At the r²SCAN+rVV10 level, a Co-on-Ni substitution in MgTiNi4 (space group F-43m) (site fraction 1/16) shows a DOS within ~0.4 eV of E_F of 0.807 states/eV per atom.
According to revTPSS, a neutral O-site vacancy (next to 3 Ir) in MoIr3O8 (space group R-3) (24-atom simulation cell) has a DOS within ~0.4 eV of E_F of 0.343 states/eV per atom.
According to AM05, CuAg3Hf2P4 (space group Cm) has a DOS within ~0.4 eV of E_F of 0.159 states/eV per atom.
At the LDA+U level, GdYPd6In (space group P3m1) shows a DOS within ~0.4 eV of E_F of 0.375 states/eV per atom, a spin polarisation near the Fermi level of 2.63 % and a highest spin moment of any atom of 6.916 μB.
According to GGA-PBEsol, a neutral Ca-site vacancy in BaCa3Pd (space group Pm-3m) (35-atom simulation cell) has a DOS within ~0.4 eV of E_F of 0.902 states/eV per atom.
According to HISS, a Lu-on-Y substitution in MgY2Cu2 (space group P4/mbm) (25% Lu doping) has a DOS within ~0.4 eV of E_F of 0.694 states/eV per atom.
According to GGA-PBEsol, Cr3Pt2Au3 (space group Cmmm) (remark: not the ground state; doubtful: it relaxed to a cell whose proportions differ from the given one's by over 8%) has a DOS within ~0.4 eV of E_F of 1.023 states/eV per atom, a spin polarisation near the Fermi level of 48.43 %, a shear modulus (VRH average) of 55.66 GPa, a Hill Young's modulus E_H of 149.5 GPa, a frequency of the highest optical mode at Γ in the computed cell of 244.4 cm⁻¹ and a highest spin moment of any atom of 3.399 μB.
At the GGA-PBEsol level, PdRh3Ni4As2P2 (space group I4mm) shows a DOS within ~0.4 eV of E_F of 0.360 states/eV per atom, a shear modulus (VRH average) of 69.25 GPa, a Hill Young's modulus E_H of 188.0 GPa, a frequency of the highest optical mode at Γ in the computed cell of 437.3 cm⁻¹, an alloy formation enthalpy from the P4mm parent compounds Rh2Ni2AsP and Pd2Ni2AsP of 0.299 meV per atom and a Poisson's ratio (Voigt–Reuss–Hill average) of 0.357.
According to HSEsol, Au substituting for Pt in Pt2Si3 (space group P63/mmc) (1 in 16) has a DOS within ~0.4 eV of E_F of 0.228 states/eV per atom.
According to GGA-PBEsol, CaPd2Zn2 (space group I4/mmm) has a DOS within ~0.4 eV of E_F of 0.335 states/eV per atom.
At the r²SCAN level, In2ZnN (space group Cmcm) shows a DOS within ~0.4 eV of E_F of 0.222 states/eV per atom.
At the OFR2 level, NiAs-type AlAs shows a DOS within ~0.4 eV of E_F of 0.209 states/eV per atom.
According to AM05, a Ga-on-Co substitution in C15 TiCo2 (space group Fd-3m) (25% Ga doping) (remark: doubtful: the average over energy may be far from the value at the Fermi level itself, and can even change the other way) has a DOS within ~0.4 eV of E_F of 1.276 states/eV per atom.
According to HSE, an In-on-Sn substitution (site 1 of 3) in Ca2IrPd3Sn4 (space group P-4m2) (site fraction 1/16) has a DOS within ~0.4 eV of E_F of 0.361 states/eV per atom.
According to HSE, a neutral N-on-C antisite in Sc4CN (space group C2/m) (36-atom cell) has a DOS within ~0.4 eV of E_F of 0.438 states/eV per atom.
According to PBEsol+SOC, a neutral Al-site vacancy in Zr2V3Al (space group R-3m) (24-atom simulation cell) has a DOS within ~0.4 eV of E_F of 1.618 states/eV per atom.